Calculated properties

Within GGA-PBEsol, Ru on the Al site at the Σ11 (113)[1-10] symmetric tilt grain boundary in L1_2 Al3Sc (one segregated atom for every 1.11 nm² of boundary) (remark: not checked against measurements) is found to have a Rice-Wang change in the work of separation per solute atom (negative if embrittling) (solute left where the cleavage finds it) of 0.29 eV.
Within r²SCAN, Ga at the Σ7 (321)/[-111] symmetric tilt GB in bcc Mo (one segregated atom for every 0.93 nm² of boundary) (remark: only its sign was checked against measurements) is found to have a Rice-Wang change in the work of separation per solute atom (negative if embrittling) (solute at its most stable site on either fracture surface) of -0.87 eV and a change in the work of separation per area (solute at its most stable site on either fracture surface) of -0.15 J/m².